Computed values

| Compound | Symmetry | System | Theory | Remark | Substitutional energy [eV] |
|---|---|---|---|---|---|
| Rh3Bi2S2 | No. 166 | Al_Rh, 1 in 12 | PET-OMat-S (machine-learned potential) | - | 0.31 |
| Nb4GeC2Sb | P-6m2 | Al substituting for Ge, 1 in 4 | r²SCAN | - | 0.52 |
| Si4C | No. 5 | P_Si (site 4 of 5), 1 in 32 | HSE | - | 1.17 |
| In7GaAs4Sb4 | No. 6 | Ge_As (site 1 of 4), 1 in 8 | LDA | doubtful: it includes the strain energy of another functional's geometry | 0.71 |